Computed values

Within optB88-vdW on rev-vdW-DF2 geometries, an ordered monolayer of the carboxylic acid C8H8O2 (R-COOH → RCOO* + ½ H2, R = benzyl) on Pt(111) (clean surface) (surface density 5 molecules per nm², 2 in each cell) (remark: this kind of calculation missed its lab check; such changes were mostly too negative; noisy by about 0.05 eV) is found to have a ΔWF upon coating of -1.90 eV.
Within optB88-vdW on rev-vdW-DF2 geometries, an ordered monolayer of the carboxylic acid C3H6O2 (R-COOH → RCOO* + ½ H2, R = ethyl) on bare RuAl(110) (5.32 molecules per nm², 2 per cell) (remark: this kind of calculation missed its lab check; r2SCAN+rVV10's magnetism here may be an artefact; such changes were mostly too negative; noisy by about 0.05 eV) is found to have a ΔWF upon coating of -1.45 eV.
An ordered monolayer of the alcohol C18H38O (R-OH → RO* + ½ H2, R = octadecyl) on Au(111) (clean surface) (surface density 5.49 molecules per nm², 2 in each cell) was studied in BEEF-vdW on rev-vdW-DF2 geometries (remark: this kind of calculation missed its lab check; such changes were mostly too negative; without the herringbone reconstruction), where its ΔWF upon coating equals -0.49 eV.
An ordered monolayer of the thiol C8H18S (R-SH → RS* + H*, R = octyl, H* on a surface anion) on bare rutile GeO2(110) (surface density 4.2 molecules per nm², 3 in each cell) was studied in rev-vdW-DF2 (remark: this kind of calculation missed its lab check; sensitive to the slab's thickness; such changes were mostly too negative; not every molecule is bonded to the surface; protons moved, so the layer isn't quite the equation's product), where its coating-induced work function change Δφ from the vacuum level shift under flat-band conditions equals -1.73 eV.
Within BEEF-vdW on rev-vdW-DF2 geometries, an ordered monolayer of the phosphonic acid C11H25O4P (R-PO(OH)2 → RPO3H* + ½ H2, R = 11-hydroxyundecyl) on Ni(111) (clean surface) (surface density 4.81 molecules per nm², 1 in each cell) (remark: this kind of calculation missed its lab check; such changes were mostly too negative) is found to have a ΔWF upon coating of -0.49 eV.
An ordered monolayer of the carboxylic acid C12H22O2 (R-COOH → RCOO* + H*, R = undec-10-enyl, H* on a surface anion) on clean α-Al2O3(0001) surface (surface density 3.41 molecules per nm², 2 in each cell) was studied in BEEF-vdW on rev-vdW-DF2 geometries (remark: this kind of calculation missed its lab check; such changes were mostly too negative), where its coating-induced work function change Δφ from the vacuum level shift under flat-band conditions equals -0.56 eV.
An ordered monolayer of the alkyne C6H10 (R-C≡CH → RCC* + ½ H2, R = butyl) on Ir(111) (clean surface) (surface density 4.49 molecules per nm², 2 in each cell) was studied in rev-vdW-DF2 (remark: this kind of calculation missed its lab check; such changes were mostly too negative), where its ΔWF upon coating equals -2.26 eV.
Within r2SCAN+rVV10 on rev-vdW-DF2 geometries, an ordered monolayer of the carboxylic acid C12H24O3 (R-COOH → RCOO* + H*, R = 11-hydroxyundecyl, H* on a surface anion) on bare AlN(10-10) (2.59 molecules per nm², 2 per cell) (remark: this kind of calculation missed its lab check; such changes were mostly too negative) is found to have a coating-induced work function change Δφ from the vacuum level shift under flat-band conditions of -1.31 eV.